{"compound": "ordered ZnSe₀.₂₅S₀.₇₅", "space_group": "P4̄3m, No. 215", "system": "Nb-for-Zn substitution (Nb_Zn), alloy with ordered site occupancies", "method": "DD-RSH-CAM", "distance from the Nb atom to its nearest neighbour, S (charge +3) [Å]": 2.28, "displacement of the Nb atom from the lattice site (charge +3) [Å]": 0.01, "distance from the Nb atom to its nearest neighbour, S (charge +2) [Å]": 2.33, "displacement of the Nb atom from the lattice site (charge +2) [Å]": 0.05, "distance from the Nb atom to its nearest neighbour, S (charge +1) [Å]": 2.42, "displacement of the Nb atom from the lattice site (charge +1) [Å]": 0.05}
{"compound": "stibnite antimony sulfide", "system": "Nb-for-Sb substitution (Nb_Sb), Wyckoff 4c, CN = 5 (S), d_avg = 2.70 Å", "method": "r²SCAN+rVV10", "distance from the Nb atom to its nearest neighbour, S (charge -2) [Å]": 2.41, "displacement of the Nb atom from the lattice site (charge -2) [Å]": 0.20, "distance from the Nb atom to its nearest neighbour, S (charge -4) [Å]": 2.44, "displacement of the Nb atom from the lattice site (charge -4) [Å]": 0.29}